Relaxed structures from a DFT study of an As vacancy near the interface of Al2O3 on cation-terminated In0.5Ga0.5As(001)

They can include metastable forms and reference structures, such as a clean host or a free molecule. Learned potentials proposed many of the starting structures, and made any amorphous part.

A periodic cell (Al58As47Ga28H2In28O98, charge -4, net moment 1 μB), relaxed in r2SCAN:
261
Lattice="11.849 0 0 0 11.7451 0 0.4268 0.5867 31.418" pbc="T T T"
In 6.669 5.371 0.003
In 0.452 0.137 0.068
Ga 9.19 3.146 0.064
O 7.932 10.646 0.116
In 11.393 6.642 0.339
Ga 2.672 3.51 0.394
In 6.182 0.103 0.452
Ga 2.919 9.205 0.895
Ga 8.953 9.295 0.941
As 7.616 1.945 1.637
As 4.182 5.111 1.596
As 10.204 4.767 1.707
As 1.635 1.753 1.834
As 7.401 7.613 1.767
As 1.459 7.607 1.915
As 10.509 10.884 1.898
As 4.418 10.721 2.013
In 5.836 3.541 2.928
Ga 8.955 0.478 3.229
In 11.877 3.322 3.165
Ga 8.792 6.249 3.233
Ga 2.906 6.16 3.338
Ga 2.993 0.469 3.4
In 6.01 9.097 3.367
In 11.892 9.288 3.381
As 10.261 1.948 4.733
As 4.452 1.981 4.666
As 7.471 4.753 4.684
As 10.265 7.701 4.699
As 7.596 10.704 4.709
As 1.55 4.743 4.79
As 4.279 7.72 4.776
As 1.675 10.701 4.859
In 5.985 0.441 6.146
In 11.871 0.489 6.223
Ga 3.02 3.335 6.177
Ga 8.882 3.362 6.197
In 5.954 6.271 6.202
In 11.861 6.287 6.228
Ga 8.935 9.204 6.155
Ga 3.01 9.194 6.283
As 4.399 10.712 7.649
As 10.275 10.689 7.626
As 7.561 1.872 7.683
As 1.637 1.964 7.703
As 4.371 4.771 7.669
As 10.278 4.803 7.69
As 1.634 7.721 7.719
As 7.619 7.729 7.658
Ga 2.999 0.429 9.081
Ga 8.941 0.401 9.128
In 6.004 9.215 9.083
In 11.844 9.234 9.119
In 5.987 3.345 9.168
Ga 3.027 6.21 9.15
Ga 9.002 6.285 9.184
In 11.913 3.449 9.253
As 4.453 7.686 10.511
As 1.655 10.7 10.503
As 4.369 1.845 10.588
As 10.325 1.843 10.615
As 7.633 4.792 10.617
As 7.58 10.655 10.589
As 10.422 7.7 10.697
As 1.598 4.996 10.786
Ga 2.72 8.873 11.855
Ga 2.956 3.321 11.987
Ga 8.96 9.16 12.019
In 5.934 0.321 12.065
In 11.9 0.313 12.061
Ga 9.035 3.366 12.107
In 6.045 6.283 12.055
In 0.635 7.065 12.43
As 4.224 10.41 13.253
As 4.429 4.706 13.414
As 10.514 4.903 13.414
As 7.627 1.83 13.477
As 1.641 1.852 13.492
As 10.331 10.513 13.539
As 7.672 7.66 13.593
Ga 3.001 11.939 14.713
In 11.777 8.616 14.804
In 5.928 9.194 14.806
Ga 8.99 0.325 14.893
In 5.934 3.191 14.964
In 11.854 3.301 14.994
Ga 9.047 6.032 15.033
Ga 3.676 5.552 15.561
As 1.457 10.551 16.055
As 4.449 1.439 16.277
As 7.44 10.762 16.287
As 4.534 7.662 16.438
As 10.38 1.626 16.48
As 7.631 4.515 16.492
As 1.697 4.632 16.564
As 10.312 7.427 16.721
Ga 2.817 9.072 17.362
Ga 8.73 9.115 17.491
Ga 3.043 2.847 17.623
In 6.438 6.435 17.764
In 0.412 0.411 17.949
Ga 8.878 2.841 17.973
In 6.08 0.407 18.203
O 1.544 7.938 18.176
In 0.393 6.171 18.289
O 7.39 8.141 18.419
O 1.647 1.997 18.619
O 7.871 1.485 18.901
O 4.344 3.271 18.937
H 9.613 3.721 19.027
O 2.75 10.046 19.071
O 8.736 10.157 19.142
O 3.433 5.982 19.503
O 4.368 0.658 19.582
Al 1.365 8.943 19.584
Al 4.632 4.789 19.749
O 5.694 10.162 19.7
O 0.778 4.576 19.77
O 6.123 5.78 19.777
Al 7.212 9.275 19.766
O 11.509 9.28 19.84
O 11.677 11.706 19.922
Al 1.188 2.901 20.057
Al 10.21 10.598 20.109
Al 4.038 10.745 20.109
Al 4.409 2.204 20.546
O 11.839 6.923 20.505
Al 8.059 1.431 20.709
O 11.501 2.45 20.803
O 6.318 2.157 20.88
O 2.318 8.29 20.938
Al 3.158 6.783 20.973
O 9.62 0.455 21.104
O 2.64 2.889 21.087
Al 0.531 5.467 21.241
O 7.241 8.173 21.203
Al 6.247 6.671 21.334
Al 11.046 8.306 21.344
O 4.807 3.985 21.353
O 9.63 9.522 21.431
O 8.613 3.054 21.485
Al 11.47 0.789 21.593
O 3.226 10.584 21.791
Al 10.345 3.241 21.924
Al 6.753 3.645 21.881
O 7.391 11.868 21.88
O 2.195 5.632 21.989
O 4.607 6.902 21.978
O 4.354 1.162 22.147
O 11.024 4.862 22.221
O 6.983 5.395 22.331
O 1.294 0.877 22.361
Al 3.133 4.041 22.419
O 9.939 7.353 22.471
Al 8.532 8.513 22.496
O 0.385 9.013 22.524
Al 2.202 9.212 22.463
Al 6.038 1.042 22.564
Al 9.028 11.428 22.776
Al 2.924 12.078 22.793
O 10.913 11.395 23.016
O 11.066 2.277 23.233
O 6.572 2.647 23.328
Al 10.354 5.985 23.473
O 1.658 3.707 23.592
O 2.926 8.062 23.63
O 4.217 4.713 23.681
O 8.584 9.916 23.674
Al 1.089 2.017 23.766
Al 3.85 6.519 23.784
O 7.648 7.63 23.83
Al 11.854 10.185 23.823
O 8.887 1.113 23.91
Al 7.36 5.923 24.009
O 1.835 10.291 24.07
O 9.02 5.105 24.18
O 2.854 1.264 24.327
O 6.221 12.146 24.328
O 11.818 6.308 24.437
Al 7.38 1.719 24.563
Al 1.249 5.053 24.733
O 5.3 6.755 24.75
Al 10.373 1.606 24.864
Al 2.448 8.941 25.099
Al 8.209 8.879 25.102
O 12.152 1.356 25.196
Al 5.094 4.661 25.244
O 6.865 4.741 25.213
O 11.067 9.498 25.234
O 2.695 5.889 25.254
O 6.38 9.485 25.367
O 9.532 7.497 25.535
O 10.315 3.29 25.735
Al 8.615 4.074 25.653
Al 11.459 7.716 25.711
Al 6.106 11.171 25.81
Al 3.749 1.443 25.859
O 4.689 3.006 25.941
Al 5.428 8.106 25.912
O 7.893 2.46 26.02
O 1.294 8.264 26.208
O 3.768 8.724 26.218
O 9.802 12.156 26.214
O 1.097 4.245 26.302
O 4.606 11.761 26.482
O 8.624 9.635 26.69
Al 10.325 10.438 26.71
Al 0.798 0.984 26.819
O 4.608 5.326 26.929
Al 2.679 5.064 27.041
O 2.447 1.454 27.091
Al 11.472 3.613 27.08
O 11.202 6.538 27.074
Al 9.437 6.61 27.059
O 6.63 7.425 27.059
O 12.148 11.111 27.057
O 6.986 11.989 27.149
O 8.827 4.98 27.169
Al 8.523 1.168 27.307
Al 2.643 8.056 27.618
Al 4.947 3.614 27.729
O 11.607 2.008 27.823
O 1.953 6.409 27.99
Al 7.639 8.778 28.051
O 3.185 3.76 28.193
Al 5.697 6.287 28.159
O 10.845 9.413 28.227
Al 5.466 12.023 28.341
O 4.971 2.026 28.433
O 8.955 2.545 28.417
O 6.406 4.53 28.421
O 4.204 7.524 28.404
O 6.047 9.671 28.42
Al 12.144 6.168 28.502
O 8.905 7.431 28.452
Al 8.178 4.115 28.628
Al 12.236 10.382 28.639
Al 3.137 1.909 28.738
O 11.813 4.441 28.668
O 1.986 9.483 28.697
O 9.288 11.95 28.762
O 3.757 11.84 29.1
Al 10.571 1.393 29.182
Al 9.996 8.445 29.493
Al 5.224 8.51 29.465
O 8.431 9.461 29.52
O 6.255 7.089 29.712
O 11.466 7.182 29.711
O 11.777 11.75 29.702
Al 3.053 10.441 29.773
Al 8.124 11.128 29.796
O 6.57 11.997 29.805
O 1.784 2.098 29.886
Al 0.704 3.498 30.027
O 8.789 4.666 30.152
O 10.982 2.599 30.558
O 4.191 9.347 30.605
H 4.117 3.408 30.82
O 1.477 4.679 31.045
O 10.423 8.825 31.212
O 2.163 10.809 31.235

A periodic cell (Al58As47Ga28H2In28O98, charge -3), relaxed in r2SCAN:
261
Lattice="11.849 0 0 0 11.7451 0 0.4268 0.5867 31.418" pbc="T T T"
In 6.536 5.673 0.045
In 0.499 0.13 0.112
Ga 9.098 3.159 0.087
O 7.898 10.629 0.139
Ga 2.697 3.34 0.272
In 11.428 6.658 0.291
In 6.152 0.098 0.475
Ga 2.94 9.204 0.884
Ga 8.992 9.311 0.878
As 4.411 4.779 1.534
As 7.671 1.855 1.665
As 10.276 4.734 1.653
As 1.565 7.517 1.845
As 7.556 7.506 1.771
As 1.711 1.708 1.854
As 10.574 10.811 1.904
As 4.449 10.665 2.03
In 5.963 3.32 3.125
In 0.077 3.265 3.162
Ga 3.128 6.129 3.216
Ga 9.058 0.42 3.254
Ga 8.924 6.113 3.272
In 6.03 9.005 3.335
Ga 3.037 0.387 3.44
In 0.124 9.173 3.374
As 1.725 4.689 4.647
As 7.681 10.591 4.631
As 4.496 1.841 4.743
As 10.348 1.882 4.747
As 7.569 4.678 4.728
As 10.354 7.6 4.69
As 4.359 7.625 4.757
As 1.709 10.62 4.858
Ga 9.017 9.125 6.148
In 6.083 0.289 6.172
Ga 3.076 3.277 6.196
In 0.149 6.171 6.19
In 6.015 6.183 6.233
In 11.931 0.403 6.286
Ga 8.989 3.287 6.253
Ga 3.041 9.108 6.288
As 7.666 7.675 7.604
As 4.448 10.606 7.64
As 10.35 10.571 7.647
As 7.641 1.774 7.665
As 1.677 1.931 7.714
As 4.428 4.695 7.679
As 10.381 4.747 7.687
As 1.694 7.627 7.718
Ga 9.019 0.315 9.141
Ga 3.043 0.356 9.071
In 6.074 9.131 9.089
In 6.05 3.241 9.171
Ga 3.077 6.128 9.197
Ga 9.072 6.286 9.17
In 11.835 9.028 9.207
In 0.151 3.444 9.349
As 1.688 10.596 10.446
As 4.542 7.6 10.511
As 4.418 1.755 10.571
As 10.392 1.777 10.613
As 7.706 4.716 10.557
As 7.641 10.58 10.571
As 10.497 7.444 10.787
As 1.669 5.007 10.894
Ga 2.92 8.942 11.835
Ga 3.051 3.27 11.999
Ga 9.006 8.999 11.958
In 6.025 0.275 12.061
Ga 9.103 3.321 12.117
In 6.091 6.126 12.07
In 11.962 11.961 12.053
In 1.399 7.131 13.031
As 4.342 10.402 13.279
As 10.575 4.854 13.403
As 1.685 1.772 13.464
As 7.685 1.779 13.462
As 4.56 4.529 13.488
As 10.284 10.474 13.464
As 7.677 7.574 13.583
Ga 3.03 5.988 14.746
Ga 3.01 11.862 14.715
In 11.679 8.665 14.772
In 5.924 9.06 14.864
Ga 8.995 11.991 14.869
In 6.018 3.049 15.023
In 11.843 3.182 14.971
Ga 9.047 5.933 14.994
As 1.468 10.486 16.062
As 4.475 1.323 16.302
As 1.878 4.476 16.344
As 4.395 7.477 16.323
As 7.457 10.677 16.275
As 10.38 1.523 16.478
As 7.63 4.473 16.527
As 10.306 7.34 16.675
Ga 2.774 8.961 17.397
Ga 8.722 9.022 17.5
Ga 3.085 2.767 17.612
In 6.345 6.399 17.717
In 0.466 0.354 17.943
In 0.522 5.971 17.949
Ga 8.873 2.765 17.957
O 1.484 7.805 18.165
In 6.067 12.056 18.227
O 7.312 8.101 18.386
O 1.617 2.029 18.598
O 7.831 1.441 18.905
O 4.346 3.258 18.938
H 9.643 3.601 19.022
O 2.671 9.923 19.066
O 8.682 10.105 19.145
O 3.425 5.979 19.504
O 4.294 0.637 19.601
Al 1.2 8.67 19.645
O 0.708 4.647 19.692
Al 4.617 4.78 19.749
Al 7.145 9.251 19.723
O 5.633 10.16 19.658
O 6.106 5.773 19.775
O 11.4 9.302 19.812
O 11.638 11.728 19.902
Al 1.154 2.964 20.016
Al 10.15 10.63 20.079
Al 3.935 10.71 20.07
Al 4.372 2.197 20.541
O 11.972 7.117 20.588
Al 8.025 1.458 20.708
O 11.496 2.494 20.824
O 6.284 2.171 20.886
Al 3.167 6.788 20.973
O 2.365 8.307 20.963
O 9.593 0.503 21.085
O 2.598 2.939 21.059
Al 0.518 5.559 21.17
O 7.209 8.196 21.193
Al 6.231 6.679 21.319
O 4.781 4.002 21.363
Al 10.994 8.402 21.381
Al 11.458 0.802 21.532
O 8.582 3.091 21.478
O 9.589 9.63 21.484
O 3.178 10.636 21.786
Al 10.319 3.295 21.912
Al 6.723 3.674 21.87
O 7.369 11.909 21.905
O 2.174 5.645 21.965
O 4.601 6.918 21.991
O 10.989 4.945 22.14
O 4.314 1.221 22.175
O 6.974 5.424 22.338
O 1.249 0.933 22.372
Al 3.105 4.069 22.407
Al 2.188 9.255 22.448
O 9.887 7.416 22.462
Al 8.475 8.578 22.498
O 0.366 9.112 22.517
Al 6.005 1.086 22.57
Al 9.017 11.463 22.761
Al 2.881 12.125 22.798
O 10.896 11.485 23.017
O 11.015 2.428 23.297
O 6.548 2.695 23.332
Al 10.326 6.023 23.425
O 1.633 3.753 23.598
O 2.899 8.11 23.638
O 4.178 4.757 23.684
O 8.544 9.972 23.693
Al 1.018 2.084 23.756
Al 3.82 6.564 23.769
O 7.606 7.684 23.842
Al 11.847 10.277 23.817
O 8.871 1.144 23.927
Al 7.35 5.967 24.004
O 1.82 10.35 24.088
O 9.01 5.174 24.221
O 2.809 1.298 24.346
O 6.193 0.461 24.358
O 11.767 6.364 24.421
Al 7.368 1.769 24.554
Al 1.2 5.103 24.711
O 5.253 6.806 24.759
Al 10.322 1.695 24.888
Al 8.174 8.943 25.103
Al 2.414 8.987 25.096
O 12.101 1.441 25.214
Al 5.06 4.713 25.233
O 6.832 4.814 25.233
O 2.637 5.941 25.246
O 11.04 9.576 25.223
O 6.353 9.552 25.398
O 9.482 7.588 25.565
Al 8.557 4.148 25.713
Al 11.409 7.777 25.691
O 10.248 3.364 25.822
Al 6.099 11.245 25.844
Al 3.716 1.491 25.857
Al 5.396 8.163 25.892
O 7.85 2.522 26.018
O 4.64 3.067 25.957
O 1.25 8.319 26.213
O 3.732 8.767 26.231
O 9.764 0.512 26.281
O 1.043 4.308 26.303
O 4.598 11.836 26.528
O 8.596 9.718 26.692
Al 10.296 10.52 26.682
Al 0.767 1.053 26.816
O 4.537 5.388 26.912
Al 2.627 5.117 27.005
O 2.417 1.504 27.107
Al 11.441 3.667 27.105
O 11.148 6.575 27.052
Al 9.383 6.672 27.063
O 6.568 7.493 27.092
O 12.123 11.181 27.058
O 8.709 5.074 27.25
O 6.972 12.06 27.208
Al 8.472 1.313 27.369
Al 2.612 8.103 27.603
Al 4.861 3.685 27.728
O 11.578 2.061 27.869
O 1.926 6.461 27.979
Al 7.628 8.868 28.034
Al 5.594 6.359 28.144
O 3.107 3.821 28.199
O 10.829 9.468 28.199
O 4.166 7.576 28.433
O 6.047 9.734 28.435
Al 5.439 12.12 28.353
O 4.928 2.109 28.459
O 8.694 2.703 28.51
O 6.248 4.65 28.492
Al 12.116 6.22 28.455
O 8.867 7.492 28.471
Al 0.388 10.406 28.607
Al 3.095 1.963 28.747
Al 7.988 4.263 28.725
O 11.769 4.503 28.694
O 1.98 9.528 28.697
O 9.275 12.103 28.845
O 3.727 11.911 29.132
Al 10.669 1.356 29.256
Al 5.202 8.589 29.441
Al 9.993 8.505 29.461
O 8.443 9.548 29.503
O 11.444 7.212 29.68
O 11.812 11.743 29.735
O 6.202 7.148 29.754
Al 3.039 10.491 29.774
Al 8.103 11.206 29.802
O 6.534 12.048 29.838
O 1.731 2.13 29.906
Al 0.666 3.547 30.032
O 8.336 4.792 30.429
O 10.913 2.675 30.551
O 4.197 9.406 30.596
H 4.134 3.266 30.693
O 1.525 4.662 31.063
O 10.458 8.854 31.173
O 2.167 10.805 31.261

A periodic cell (Al58As47Ga28H2In28O98, charge -3), relaxed in r2SCAN:
261
Lattice="11.849 0 0 0 11.7451 0 0.4268 0.5867 31.418" pbc="T T T"
In 6.524 5.665 0.041
In 0.493 0.128 0.109
Ga 9.087 3.149 0.086
O 7.873 10.615 0.139
Ga 2.683 3.341 0.272
In 11.413 6.64 0.287
In 6.129 0.091 0.465
Ga 2.925 9.2 0.882
Ga 8.97 9.3 0.872
As 4.382 4.788 1.53
As 7.643 1.849 1.656
As 10.244 4.734 1.657
As 1.535 7.515 1.835
As 7.524 7.506 1.768
As 1.684 1.713 1.855
As 10.548 10.807 1.896
As 4.425 10.672 2.027
In 5.924 3.312 3.107
Ga 9.02 0.408 3.24
In 0.043 3.267 3.156
Ga 3.087 6.134 3.208
Ga 8.882 6.111 3.268
In 5.999 9.009 3.328
Ga 3.007 0.391 3.435
In 0.082 9.157 3.362
As 1.676 4.703 4.646
As 7.635 10.598 4.638
As 4.458 1.851 4.744
As 10.298 1.883 4.726
As 7.509 4.683 4.715
As 4.311 7.642 4.742
As 10.29 7.608 4.696
As 1.678 10.604 4.828
In 6.032 0.291 6.18
In 11.882 0.378 6.223
Ga 3.029 3.294 6.186
Ga 8.917 3.276 6.219
In 0.084 6.178 6.183
In 5.948 6.19 6.211
Ga 8.947 9.124 6.165
Ga 3.014 9.131 6.281
As 1.645 1.877 7.644
As 7.54 7.7 7.622
As 10.304 10.586 7.628
As 7.583 1.786 7.666
As 4.362 4.731 7.684
As 10.305 4.729 7.652
As 1.645 7.648 7.69
As 4.407 10.615 7.668
Ga 8.956 0.307 9.131
Ga 3.008 0.385 9.09
Ga 8.921 6.223 9.089
In 5.979 3.261 9.161
In 11.913 3.316 9.218
Ga 3.006 6.184 9.195
In 5.955 9.124 9.195
In 11.879 9.128 9.169
As 1.63 10.697 10.508
As 4.369 1.807 10.602
As 10.32 1.761 10.599
As 7.58 4.761 10.585
As 10.257 7.63 10.568
As 7.594 10.602 10.587
As 1.585 4.845 10.709
As 4.343 7.659 10.651
Ga 8.961 3.26 12.047
Ga 2.868 9.187 12.031
In 6.053 0.377 12.067
Ga 2.978 3.29 12.066
In 5.989 6.202 12.141
Ga 8.991 9.149 12.082
In 11.832 0.228 12.152
In 11.848 6.394 12.293
As 4.447 10.543 13.331
As 1.664 1.769 13.498
As 7.658 1.815 13.525
As 10.344 4.636 13.546
As 4.333 4.738 13.566
As 7.681 7.595 13.584
As 10.491 10.281 13.638
In 1.435 8.075 13.966
Ga 3.042 11.896 14.804
Ga 9.091 11.93 14.837
In 5.974 9.109 14.893
In 5.941 3.199 14.999
In 11.959 3.215 15.084
Ga 9.08 6.076 15.123
Ga 2.963 6.222 15.118
As 1.474 10.402 15.942
As 4.495 1.432 16.309
As 7.514 10.704 16.289
As 10.413 1.533 16.463
As 7.674 4.476 16.513
As 4.571 7.539 16.477
As 10.555 7.551 16.476
As 1.78 4.638 16.562
Ga 2.846 9.008 17.342
Ga 8.837 9.022 17.457
Ga 3.08 2.847 17.626
In 6.505 6.385 17.79
In 0.518 0.343 17.889
Ga 8.92 2.764 17.954
In 6.117 0.355 18.193
In 0.307 6.174 18.185
O 1.574 7.885 18.185
O 7.479 8.084 18.411
O 1.658 2.009 18.6
O 7.87 1.464 18.909
O 4.373 3.278 18.948
H 9.676 3.626 19.006
O 2.765 10.024 19.051
O 8.773 10.13 19.105
O 3.469 5.989 19.502
O 4.391 0.653 19.601
Al 1.371 8.911 19.564
O 0.744 4.596 19.732
Al 7.248 9.259 19.713
O 5.722 10.156 19.655
Al 4.653 4.794 19.762
O 6.159 5.761 19.811
O 11.529 9.304 19.84
O 11.676 11.729 19.871
Al 1.182 2.928 20.026
Al 10.219 10.603 20.07
Al 4.048 10.736 20.084
Al 4.412 2.211 20.541
O 11.834 6.963 20.519
Al 8.06 1.458 20.709
O 11.521 2.465 20.841
O 6.321 2.183 20.895
O 2.326 8.306 20.942
Al 3.158 6.795 20.955
O 9.625 0.478 21.088
O 2.631 2.912 21.071
Al 0.52 5.492 21.202
O 7.242 8.196 21.193
Al 6.251 6.695 21.34
Al 11.047 8.335 21.343
O 4.803 4.001 21.373
O 9.639 9.555 21.426
Al 11.49 0.772 21.519
O 8.615 3.08 21.491
O 3.222 10.618 21.784
Al 10.347 3.26 21.934
Al 6.753 3.681 21.88
O 7.401 11.918 21.912
O 2.186 5.649 21.973
O 4.602 6.927 21.979
O 4.347 1.208 22.17
O 11.013 4.893 22.203
O 1.276 0.908 22.371
Al 3.125 4.062 22.404
O 6.985 5.429 22.359
Al 2.2 9.243 22.447
O 9.922 7.39 22.485
Al 8.526 8.555 22.483
O 0.382 9.044 22.531
Al 6.036 1.094 22.57
Al 9.042 11.475 22.766
Al 2.914 12.115 22.789
O 10.922 11.45 22.999
O 11.04 2.395 23.316
O 6.576 2.698 23.342
Al 10.341 6.001 23.448
O 1.654 3.735 23.599
O 2.917 8.099 23.63
O 4.194 4.753 23.683
O 8.586 9.962 23.666
Al 1.038 2.061 23.758
Al 3.839 6.556 23.75
O 7.625 7.685 23.839
Al 11.852 10.232 23.804
O 8.897 1.136 23.945
Al 7.358 5.972 24.023
O 1.826 10.328 24.076
O 9.015 5.17 24.246
O 2.831 1.279 24.344
O 6.214 0.461 24.362
O 11.784 6.348 24.44
Al 7.39 1.765 24.562
Al 1.218 5.088 24.711
O 5.271 6.802 24.748
Al 10.346 1.691 24.906
Al 8.197 8.945 25.085
Al 2.425 8.971 25.088
O 12.126 1.435 25.228
Al 5.066 4.712 25.235
O 6.837 4.812 25.25
O 2.654 5.93 25.248
O 11.053 9.566 25.229
O 6.37 9.553 25.389
O 9.494 7.584 25.567
Al 8.563 4.144 25.723
Al 11.422 7.764 25.691
O 10.257 3.357 25.832
Al 6.114 11.243 25.844
Al 3.727 1.487 25.858
Al 5.41 8.163 25.878
O 7.86 2.516 26.031
O 4.644 3.066 25.961
O 1.264 8.311 26.213
O 3.745 8.76 26.224
O 9.78 0.51 26.297
O 1.057 4.3 26.307
O 4.612 11.834 26.532
O 8.607 9.718 26.683
Al 10.31 10.512 26.682
Al 0.781 1.046 26.829
O 4.544 5.387 26.915
Al 2.636 5.114 27.006
O 2.43 1.502 27.112
Al 11.455 3.662 27.107
O 11.155 6.571 27.058
Al 9.391 6.668 27.063
O 6.57 7.494 27.09
O 12.136 11.174 27.066
O 6.983 12.054 27.214
O 8.718 5.07 27.259
Al 8.481 1.309 27.377
Al 2.619 8.099 27.599
Al 4.868 3.685 27.73
O 11.591 2.058 27.879
O 1.934 6.457 27.983
Al 7.632 8.868 28.023
Al 5.597 6.359 28.142
O 3.116 3.822 28.207
O 10.833 9.465 28.206
Al 5.44 12.12 28.346
O 4.169 7.576 28.436
O 6.052 9.733 28.435
O 4.935 2.11 28.464
O 8.704 2.7 28.522
O 6.253 4.65 28.496
Al 12.123 6.216 28.457
O 8.867 7.49 28.467
Al 0.393 10.401 28.614
Al 7.992 4.26 28.727
O 11.772 4.501 28.697
O 1.986 9.524 28.698
Al 3.102 1.966 28.751
O 9.273 12.101 28.857
O 3.731 11.911 29.135
Al 10.665 1.356 29.258
Al 5.205 8.59 29.441
Al 9.99 8.501 29.458
O 8.444 9.545 29.496
O 11.444 7.208 29.679
O 11.809 11.74 29.739
O 6.203 7.146 29.754
Al 3.044 10.49 29.772
Al 8.094 11.2 29.799
O 6.528 12.046 29.834
O 1.735 2.131 29.911
Al 0.663 3.542 30.032
O 8.331 4.79 30.434
O 10.911 2.672 30.558
O 4.199 9.405 30.601
H 4.128 3.256 30.71
O 1.511 4.663 31.067
O 10.438 8.835 31.178
O 2.161 10.804 31.255
